According to r²SCAN, the (010) surface of PbSnSTe (P21/m) (6.5 Å film) has an E_vac − E_CBM of 4.0 eV.

At the optB88-vdW level, Ag substituting for Hg (next to 1 Se and 3 Te) in Cd4Hg2Se3Te3 (P3m1) (1 in 6) (remark: doubtful) shows a net spin magnetisation per cell of 0.001 μB and a highest spin moment of any atom of 0.000 μB.

At the DFT-LDA level, MoSSe (Pnnm, orthorhombic) (remark: doubtful) shows an electron band mass of 0.56 m₀.

According to r2SCAN+SOC, Zr2AuZn (P4/mmm, tetragonal) has an atomic volume of 19 Å³/atom.